Calculated properties

Formula  System  Theory  Remark  Result
amorphous InGaZnO4 (cooled at 3 K/ps)  O atom (bonded to 3 In and 1 Ga; 3.07 Å from the defect) at an O vacancy holding one H (charge +1; as H on metal; the missing O was bonded to 2 In and 1 Zn; nearest metals Zn at 2.1 Å, In at 2.1 Å, In at 2.1 Å, Ga at 3.0 Å and Zn at 3.5 Å)  LAK on r²SCAN geometries  such values missed their lab check; a learned potential made the glass  ¹⁷O quadrupolar coupling constant C_Q 2.01 MHz
amorphous indium gallium oxide with an atomic In:Ga ratio of 1:1  O atom (bonded to 1 In and 2 Ga at 1.83 to 2.22 Å), defect-free, quenched sample 3  DFT (r2SCAN)  such values missed their lab check; a learned potential made the glass  ¹⁷O quadrupolar coupling constant C_Q 5.75 MHz; asymmetry ηQ of the quadrupole coupling tensor 0.06
amorphous In-Ga-Zn-O (In:Ga:Zn = 5:1:6)  O atom (bonded to 4 Zn at 1.89 to 2.09 Å), defect-free, quenched sample 3  DFT (r2SCAN)  such values missed their lab check; a learned potential made the glass  ¹⁷O quadrupolar coupling constant C_Q -2.83 MHz; asymmetry ηQ of the quadrupole coupling tensor 0.55
amorphous In-Ga-Zn-O (In:Ga:Zn = 4:1:1)  O atom (bonded to 4 In; 2.99 Å from the defect) at an O vacancy (charge 0; the missing O was bonded to 3 In and 1 Zn; nearest metals Zn at 1.9 Å, In at 2.0 Å, In at 2.1 Å, In at 2.3 Å and In at 3.7 Å)  LAK on r²SCAN geometries  such values missed their lab check; a learned potential made the glass; it may ionize in a larger cell  ¹⁷O quadrupolar coupling constant C_Q 1.45 MHz